When one impact of a neutral 25 eV Xe atom on initially bare Si(100), with buckled dimers (p(2×2)), after adding 13.5 F per nm² (incident along the normal, aimed at a point 0.1 Å from the highest Si atom, on a line that passes 1.30 Å from F 0.8 Å above the top and 1.50 Å from F 0.6 Å above the top, slab at 0 K) is calculated with r2SCAN (remark: not checked against measurements; the slab is thin for this impact; one trajectory, not a mean), the energy of the relaxed post-impact slab and all outgoing species at rest, relative to the initial slab plus the isolated projectile is 5.46 eV.